{"formula": "Zn6S5Te(100) surface", "sg": "No. 5", "case": "17.4-Å-thick slab", "xc": "vdW-DF3-opt2", "VBM depth below vacuum [eV]": 5.83}
{"formula": "ZnV2O6", "sg": "Amm2", "case": "(110) surface, 3.7 Å film", "xc": "vdW-DF-cx", "VBM depth below vacuum [eV]": 7.60}
{"formula": "Pt3Sn2SeS9", "sg": "No. 8", "case": "nanosheet, 1 monolayer", "xc": "SCAN+rVV10", "remark": "doubtful", "VBM depth below vacuum [eV]": 6.09}
{"formula": "GeO2(110) surface", "sg": "No. 12", "case": "11.3-Å-thick slab", "xc": "LDA", "VBM depth below vacuum [eV]": 7.38}
{"formula": "ordered CdS0.5Te0.5(11-20) surface", "sg": "No. 160", "case": "8.7-Å-thick slab", "xc": "WC", "VBM depth below vacuum [eV]": 5.48}
{"formula": "Pb4SnTe5(110) surface", "sg": "No. 139", "case": "9.6-Å-thick slab", "xc": "r2SCAN+rVV10", "VBM depth below vacuum [eV]": 4.50}
{"formula": "CBiO3", "sg": "No. 166", "case": "nanosheet, 1 monolayer", "xc": "HSE06+D3", "VBM depth below vacuum [eV]": 5.89}
{"formula": "SrSn2Te3(010) surface", "sg": "No. 12", "case": "13.7-Å-thick slab", "xc": "r2SCAN+SOC", "VBM depth below vacuum [eV]": 5.03}